ZnSnSbBi, thin (11-20)-oriented layer, ≈9-Å-thick layer with the outermost Bi substituted by P, indices in the ordered crystal's lattice basis / HSE / computed smallest direct gap 0.824 eV
ScAlN2 in C2/m, C_N (site 1 of 4), 1 out of 16 / HSE / computed widest gap near the Fermi level 1.573 eV / computed gap between filled and empty levels 0.000 eV
Zr4Co7Ge6 in Im-3m, Sn_Ge, 1 out of 12 / AM05 (remark: doubtful: it includes the strain energy of another functional's geometry) / substitution energy 1.16 eV
(11-20)-oriented GaAl2BP4 surface in P3m1, film 9.2 angstroms in thickness / GGA-PBEsol / ionization energy 5.16 eV
ZnInAlO4 in Cmcm, V_O^{×} (next to 1 Al, 1 In and 1 Zn), 28-site supercell / DD-r²SCANH / computed widest gap near the Fermi level 3.801 eV / computed gap between filled and empty levels 3.801 eV
(11-20)-oriented KTlCl2 surface in R3m, film 4.3 angstroms in thickness / r²SCAN+SOC / computed smallest direct gap 4.198 eV
Ge2Si3C3 in Amm2 / v2-sregTM / density of states within about 0.4 eV of the Fermi level 0.116 states/eV per atom
RbAuTe in P63/mmc, I_Te, 1 out of 8 / BLYP+D3 (remark: doubtful: it includes the strain energy of another functional's geometry) / substitution energy -0.68 eV